Simulation summary

1. Ho2O2(CN2) (P-3m1, #164), evaluated at temperature T = 600 K: r2SCAN lattice thermal conductivity (a) 4.7 W/(m K), lattice thermal conductivity (b) 4.7 W/(m K), lattice thermal conductivity (c) 3.1 W/(m K)
2. MgHfO3 (R3c, #161): r2SCAN rms displacement along one axis at 298 K (Mg) 0.072 Å, rms displacement along one axis at 298 K (Hf) 0.056 Å, rms displacement along one axis at 298 K (O) 0.071 Å
3. Sn4SeS3 (Pm): r2SCAN+rVV10 and r2SCAN elastic constant (C11) 36.3 GPa, elastic constant (C12) 33.5 GPa, elastic constant (C13) 18.8 GPa, elastic constant (C22) 82.6 GPa, elastic constant (C23) 15.8 GPa, elastic constant (C33) 53.9 GPa
4. Ca3In2As4 (Pnnm, #58), n-type conduction: r2SCAN + spin-orbit coupling (remark: The undoped crystal's own electrons and holes change the coefficient by 10 μV/K or more up to 10¹⁸ per cm³ at 900 K, and the second set's often at heavier doping and lower temperature too. Those values hang on the gap, and on giving electrons and holes the same relaxation time. r2SCAN usually makes a gap too narrow. HSE06 gives these bands a gap of 0.82 eV) Seebeck coefficient at 300 K (doping 1e+18 per cm³) -220 μV/K, Seebeck coefficient at 300 K (doping 1e+19 per cm³) -86 μV/K, Seebeck coefficient at 300 K (doping 1e+20 per cm³) -99 μV/K
5. InGaN2 (I-42d, #122): r2SCAN thermal pressure at 300 K (a) 1.9 MPa/K, thermal pressure at 300 K (b) 1.9 MPa/K, thermal pressure at 300 K (c) 1.9 MPa/K
6. Cs3RbK2Bi2 (P3m1, #156): r2SCAN+rVV10 rms displacement along one axis at 298 K (Cs) 0.203 Å, rms displacement along one axis at 298 K (Rb) 0.220 Å, rms displacement along one axis at 298 K (K) 0.225 Å, rms displacement along one axis at 298 K (Bi) 0.163 Å
7. marcasite-type RuP2 (Pnnm): r2SCAN + spin-orbit coupling (remark: The undoped crystal's own electrons and holes change the coefficient by 10 μV/K or more up to 10¹⁸ per cm³ at 600 K and up to 10¹⁹ at 900 K, and the second set's often at heavier doping and lower temperature too. Those values hang on the gap, and on giving electrons and holes the same relaxation time. r2SCAN usually makes a gap too narrow. HSE06 gives these bands a gap of 1.05 eV) undoped carriers of each sign (300 K) 1.8e+14 per cm³, undoped carriers of each sign (600 K) 2.6e+17 per cm³, undoped carriers of each sign (900 K) 4.5e+18 per cm³
8. Rb6I5 (C2/m, #12): r2SCAN+rVV10 vibrational free energy (50 K) 7 meV/atom, vibrational free energy (100 K) -6 meV/atom, vibrational free energy (200 K) -49 meV/atom, vibrational free energy (298 K) -105 meV/atom, vibrational free energy (600 K) -319 meV/atom, vibrational free energy (1000 K) -664 meV/atom